First-principles data

C (Fd-3m), Mg on C's site next to Sn on C's site, charge +2, spin 1, about C3v symmetry, nucleus: C with 4 C at 1.50 to 1.55 Å, 1.5 Å from the atom with the most spin, mean of 3 alike by DD-PBE0 on HSE06 geometries (remark: probably depends on the cell's size) => isotropic ¹³C hyperfine coupling constant -4.16 MHz, anisotropic ¹³C HFC A_aniso (A∥ = A_iso + 2A_aniso) 0.72 MHz, net unpaired spin inside the atomic Voronoi polyhedron 0.004 electrons
4H-SiC, pair made of silicon-site vanadium and interstitial carbon, 4H polytype, charge +1, spin 1, on the quasi-cubic site of Si, about C3v symmetry, nucleus: C with 3 Si at 1.85 to 1.86 Å and 1 V at 1.97 Å, 1.97 Å from the atom with the most spin, mean of 3 alike by PBEsol on HSE06 geometries (remark: the ground state is unsure) => isotropic ¹³C hyperfine coupling constant 0.53 MHz, anisotropic ¹³C HFC A_aniso (A∥ = A_iso + 2A_aniso) 3.87 MHz, net unpaired spin inside the atomic Voronoi polyhedron 0.087 electrons